Calculated properties

Task: estimate the r2SCAN result for Ga₄Au₄Mg₃ [Immm].
Answer: mean Bader atomic volume of magnesium 6.6 Å³, mean Bader atomic volume of gold 29.2 Å³ and mean Bader atomic volume of gallium 16.1 Å³

Q: What does r2SCAN+rVV10 shifted to the HSE06 gap give for PbCs₄O₄ [P2₁/c]?
A: The threshold energy for direct absorption of 1 per micrometer is 3.52 eV, the calculated optical absorption onset relative to Eg is 0.25 eV, the threshold energy for direct absorption of 10 per micrometer is 3.89 eV, the direct absorption coefficient at 589 nm is 0.00 per μm and the ideal solar cell efficiency η (thickness L = 0.5 μm, direct absorption) is 1.2 %.

Q: What does r2SCAN give for MnZrGe [P-62m]?
A: The μ0M is 0.65 T and the spin polarisation P(EF) is 1 %.

Q: What does r2SCAN+U give for V₄OF₁₁ [C2]?
A: The NN V–O separation is 1.76 angstrom and the NN V–F separation is 1.92 angstrom.